α-cristobalite SiO$_{2}$(101) surface with 4.9 single silanol groups/nm², reaction O-Si(NMe2)3* + NH3 → O-Si(NH2)(NMe2)2* + HNMe2 (co-reactant's ligand exchange; following O-H* + Si(NMe2)4 → O-Si(NMe2)3* + HNMe2; the grafted Si is bonded to one O of the surface), 1.63 nm² supercell by r²SCAN+rVV10 (remark: this method missed its lab check on barriers; a higher saddle may lie on the way) -> E$_{act}$ (adsorbed reactants → TS) 1.41 eV, energy of the activated complex with the isolated reactants taken as zero 0.72 eV, reverse barrier from the adsorbed products 1.33 eV
the reaction Ru(Me-amd)2* + H* → Ru(Me-amd)* + HMe-amd* on Al/Ru-terminated RuAl(110), HMe-amd: N,N'-dimethylacetamidine, Me-amd: N,N'-dimethylacetamidinate by harmonic transition-state theory on rev-vdW-DF2 (remark: this method missed its lab check on barriers; the saddle is only one stage's, and another may be higher; the barrier may be far too high, as the path may not begin at the reactant's lowest pose; DFT didn't follow the whole path) -> log10 of the forward rate constant in s⁻¹ at 200 °C, per site at unit coverages -10.8, log10 of the forward rate constant in s⁻¹ at 300 °C, per site at unit coverages -6.5, log10 of the forward rate constant in s⁻¹ at 400 °C, per site at unit coverages -3.5, log10(k$_{rev}$/s⁻¹) at 300 °C, per site at unit coverages 0.0
amorphous In-Ga-Zn-O (In:Ga:Zn = 1:4:1), O atom (bonded to 1 In, 1 Ga and 1 Zn; 3.66 Å from the defect) at an O vacancy holding one H (charge +1; as H on metal; the missing O was bonded to 1 In, 1 Ga and 1 Zn; nearest metals Ga at 1.9 Å, In at 2.1 Å, Zn at 2.2 Å, Ga at 3.5 Å and Zn at 3.6 Å) by HSE06 on r²SCAN geometries (remark: such values missed their lab check; a learned potential made the glass) -> nuclear quadrupole coupling constant C_Q of ¹⁷O 4.79 MHz
gallium arsenide GaAs, Si–C complex (Si$_{Ga}$–C$_{As}$), charge 0, C3v symmetry, local vibrational mode: the 4th highest of 4 by r2SCAN -> ²⁸Si→³⁰Si isotope shift of the harmonic frequency for the defect's Si atom -6.9 cm⁻¹, harmonic isotope shift ν(¹³C) − ν(¹²C) for substitution of the defect C atom -1.6 cm⁻¹
N diffusion into the stepped Rh(211) surface, N at 1.4 at./nm², from its strongest binding site on the surface to its strongest within 2.15 Å below it by r²SCAN+rVV10 + harmonic transition-state theory on rescaled rev-vdW-DF2 geometries and vibrations (remark: the same calculation in rev-vdW-DF2 missed its lab check; the slab may have a lower magnetic state) -> log₁₀ rate constant (s⁻¹) at 200 °C -3.9, log₁₀ rate constant (s⁻¹) at 300 °C -0.9, log₁₀ rate constant (s⁻¹) at 400 °C 1.1
amorphous indium-gallium oxide (1:1 In:Ga), Ga atom (neighbours O at 1.87, 1.88, 1.88, 1.93 and 2.11 Å; nearest metal Ga at 3.12 Å; 5.09 Å from the defect) at an O vacancy with one H 3.4 Å away (charge 0; as H on metal; the missing O was bonded to 3 In and 1 Ga; the metals nearest to the vacant site are In at 1.6 Å, Ga at 2.2 Å, In at 2.3 Å, In at 3.3 Å and Ga at 3.6 Å) by LAK on r²SCAN geometries (remark: not checked against measurements; a learned potential made the glass; the isotropic part lacks core polarization; this form is never the stable one in HSE06) -> isotropic component of the ⁶⁹Ga hyperfine coupling tensor 25.0 MHz, smallest-magnitude ⁶⁹Ga A-tensor principal value 23.0 MHz, principal ⁶⁹Ga HFCC (middle in magnitude) 23.3 MHz, ⁶⁹Ga hyperfine tensor eigenvalue of greatest magnitude 28.8 MHz
gaseous GeMe3(OMe), name: methoxytrimethylgermane by G0W0@ωB97X-D3(BJ)//ωB97X-D3(BJ) -> binding energy of occupied level 1, counted from the highest, with levels of like energy grouped 9.8 eV, binding energy of occupied level 2, counted from the highest, with levels of like energy grouped 10.5 eV, binding energy of occupied level 3, counted from the highest, with levels of like energy grouped 11.2 eV, binding energy of occupied level 4, counted from the highest, with levels of like energy grouped 13.7 eV, binding energy of occupied level 5, counted from the highest, with levels of like energy grouped 13.9 eV, binding energy of occupied level 6, counted from the highest, with levels of like energy grouped 14.4 eV
gaseous Mg(OH)(Me-amd)⁺, doublet, cation of: (N,N'-dimethylacetamidinato)(hydroxo)magnesium by ωB97X-D3(BJ) -> zero point energy (ZPE) 3.903 eV
bare Pnma-NiSi(010) (shortest cell edge along b), Co atom (bonded to 3 C, and to 2 Si and 2 Ni of the surface) of intact adsorbed CoCp(CO)2, at a coverage of 0.89/nm² by r²SCAN on r²SCAN+rVV10 geometries (remark: the thin slab distorts; the surface is metastable, as it has a lower form; partly dissociated, with a bond stretched by over 18%) -> ground-state Bader charge of Co 0.04 e, net Bader charge of the core-ionized cobalt atom, core-hole charge included 0.03 e, ΔN$_{Bader}$ of the adsorbate (core-hole state minus ground state, overestimates charge transfer) 0.83
molybdenum silicide MoSi$_{2}$ (#139), F bound to the Si vacancy, F coordinated by 1 Mo and 4 Si, vacancy formation energy included, F referenced to F$_{2}$ gas and removed Si to elemental Si by r²SCAN+rVV10 on rescaled r²SCAN geometries (remark: not checked against measurements; vacancy energies converge slowly with the cell's size in this crystal) -> solution energy without ZPE correction 0.54 eV, zero-point-corrected dissolution energy (zero-point term from r²SCAN) 0.55 eV
reaction Ni(CH2CHCH2)2* → Ni(CH2CHCH2)* + CH2CHCH2* on Ni-terminated δ-Ni2Si(100) (axes b < a < c) precovered with 4.8 I per nm², surface cell area 1.05 nm² by r²SCAN+rVV10//rev-vdW-DF2 (remark: the same calculation in rev-vdW-DF2 missed its lab check on clean surfaces' barriers; the layer rearranges into a higher form than its reference, and a lower one may exist; it binds differently on the clean surface) -> change in apparent activation energy relative to the clean surface, both measured from the gas phase 2.07 eV
Ge, Sb–P complex (Sb$_{Ge}$–P$_{Ge}$), minimum-energy configuration at every charge state by DD-r²SCAN (remark: the pair may not be bound) -> relaxation volume of the defect with charge +2, electron chemical potential at the VBM 11.3 Å^3, Ω$_{rel}$ for q = +2 with E$_{F}$ at the conduction-band minimum 26.8 Å^3, ∂E^f/∂ε$_{biax}$, (001) plane, tensile ε > 0, q = +2, E$_{F}$ = VBM -68 meV/%, strain derivative of the defect formation energy under uniaxial tension along [110], charge state +2, Fermi level at the VBM -33 meV/%
clean GaSb(110), reaction Te(C2H5)2(g) → TeC2H5* + C2H5* (dissociative adsorption; TeC2H5 goes to the Sb atom and C2H5 to the Ga atom) at two bonded surface atoms (bare Ga and bare Sb), 1.58 nm² cell by transition-state theory on RPBE//r²SCAN+rVV10 (remark: r2SCAN+rVV10 missed its lab check on barriers) -> log10 of the rate coefficient in s⁻¹ for crossing the barrier out of the adsorbed state at 400 °C 1.5, log10 of the rate coefficient in s⁻¹ for crossing the barrier out of the adsorbed state at 550 °C 3.7, log10 of the rate coefficient in s⁻¹ for crossing the barrier out of the adsorbed state at 700 °C 5.2
diamond cubic Si (Fd-3m), Au on Si's site next to interstitial Cr, in its lowest form at each charge by DD-r²SCAN -> minimum principal component of the elastic dipole tensor, charge state -1, Fermi level at the valence band maximum (positive for expansion) 1.7 eV, intermediate principal value of the elastic dipole tensor (positive = expansive) for charge state -1, Fermi level at the VBM 7.0 eV, largest eigenvalue of the defect force-dipole tensor at charge -1, with the Fermi level at the valence band edge (positive when the defect expands the lattice) 9.5 eV
amorphous gallium-zinc oxide (1:1 Ga:Zn), Ga atom (bonded to 4 O; 3.40 Å from the defect) at an O vacancy with one H 2.4 Å away (charge -1; as H on metal; the missing O was bonded to 1 Ga and 2 Zn; the metals nearest to the vacant site are Ga at 1.4 Å, Zn at 1.6 Å, Zn at 1.7 Å, Ga at 3.3 Å and Ga at 3.4 Å) by HSE06 on r²SCAN geometries (remark: such values missed their lab check; a learned potential made the glass; metals trap two of the electrons) -> gallium-71 quadrupolar coupling C_Q 15.5 MHz
hydroxylated anatase TiO2(001), with 4.7 terminal OH per nm², reaction O-H* + Ti(OMe)4 → O-Ti(OMe)3* + MeOH (first ligand exchange), 1.28 nm² cell by r²SCAN+rVV10 -> length of the newly formed Ti-O bond in the product 1.92 Å
alpha-quartz GeO$_{2}$ (#152), Mo at an interstitial site (Mo$_{i}$) by r²SCAN with HSE06 band edges (remark: a lower state may be missing; less sure for a partly filled d or f shell; the host's gap may be too narrow) -> (0/1+) donor level below the conduction band 1.24 eV
wurtzite-structure ZnO with 25% of its cation sites occupied by Be, (0001) layer, 0% biaxial strain, one quasi-random Zn$_{36}$Be$_{12}$O$_{48}$ structure, lowest polarization-inversion path found with no constraint on the path, 48 formula units by HSE06 on r²SCAN+rVV10 geometries (remark: not checked against measurements) -> polarization switching barrier 38.9 meV per formula unit
initially bare Au(111), after adsorbing 13.7 O per nm², reaction 1/2 O2(g) → O(surface), 0.87 nm² cell by RPBE//r²SCAN+rVV10 (remark: r2SCAN+rVV10 missed its lab check; a rebuilt layer, which a real surface needn't reach) -> mean energy change of the reaction on going from zero to this coverage 0.28 eV, mean reaction energy between 10.3 nm⁻² and this coverage 0.54 eV
gaseous GaH(NMe3), name: hydrido(trimethylamine)gallium by G0W0@ωB97X-D3(BJ)//ωB97X-D3(BJ) (remark: not checked against measurements) -> binding energy of occupied level 2, counted from the highest, with levels of like energy grouped 9.8 eV, binding energy of occupied level 3, counted from the highest, with levels of like energy grouped 12.5 eV, binding energy of occupied level 4, counted from the highest, with levels of like energy grouped 13.6 eV, binding energy of occupied level 5, counted from the highest, with levels of like energy grouped 13.9 eV, binding energy of occupied level 6, counted from the highest, with levels of like energy grouped 14.7 eV, binding energy of occupied level 7, counted from the highest, with levels of like energy grouped 16.6 eV
aqueous oxidation of the Ge-Ge bond of Ge(OGeH3)3-GeH3 (a cluster model of germanium under its native oxide) by HO2⁻, with 3 extra water molecules treated explicitly, 1 mol L⁻¹ etchant, oxidation via a multistep mechanism by PBE0-D3(BJ)/SMD//B3LYP-D4 (remark: this method missed its lab check; the change with temperature is unreliable; ωB97M-V's barriers for Ge and SiGe are far above those from measured etch rates) -> log₁₀(k$_{TST}$/s⁻¹) per bond (80 °C, [etchant] = 1 M) 1.8
hafnon (HfSiO$_{4}$), Zn on the Hf site (Zn$_{Hf}$), charge -1, spin 1/2, about Cs symmetry, nucleus: O with 1 Si at 1.67 Å and 1 Hf at 2.16 Å, with the most spin by r²SCAN on HSE06 geometries (remark: this charge is never the stable one; in a test radical the isotropic part was over 25% off the all-electron value) -> ¹⁷O A$_{iso}$ -80.1 MHz, ¹⁷O dipolar hyperfine coupling T (A∥ = a$_{iso}$ + 2T) -97.3 MHz
Al$_{2}$SiO$_{5}$/GaN(0001), Ga dangling bond (backed by three N) with Ge in place of the Ga (charge 0; 0.6 Å into the GaN from the interface at the Ga face (0001) of GaN; nearest its centre are Ge at 0.0 Å, N at 2.0 Å and N at 2.0 Å) in a stack by PBEsol on HSE06 geometries (remark: atoms' shifts narrowly missed their lab check; one small model of the interface) -> defect-induced N 1s core-level binding energy shift (initial-state approximation, mean of 2 atoms at 2.0 Å from the defect centre) 0.12 eV, defect-induced initial-state N 1s core-level shift for one atom 2.1 Å from the defect center -0.05 eV, defect-induced initial-state O 1s core-level shift for one atom 3.0 Å from the defect center 0.07 eV, defect-induced Ga 2p core-level binding energy shift (initial-state approximation, mean of 5 atoms at 3.2 Å from the defect centre) 0.05 eV, defect-induced initial-state Ga 2p core-level shift for one atom 3.3 Å from the defect center 0.02 eV, defect-induced chemical shift of the gallium 2p binding energy (initial state, one atom, lower-valued of 2 environments at 3.4 Å from the defect centre) -0.06 eV
Si2CN4 (Aea2), Ga on C's site by DD-RSH-CAM (remark: the carriers may be the host's own; a charge may not be stable; this method missed its lab check) -> (3−/1−) transition level above the valence band 5.73 eV, (3−/1−) transition level below the conduction band 1.73 eV